Calculated properties

r2SCAN predicts that CaWN$_{2}$(10$\bar{1}$1) (P$\bar{6}$m2, No. 187) has a γ$_{surf}$ of 1.9 J/m^2.
r2SCAN predicts that Ta$_{2}$FeOsAl$_{2}$(20$\bar{1}$) (P2$_{1}$/m, No. 11) has a γ$_{surf}$ of 2.6 J/m^2.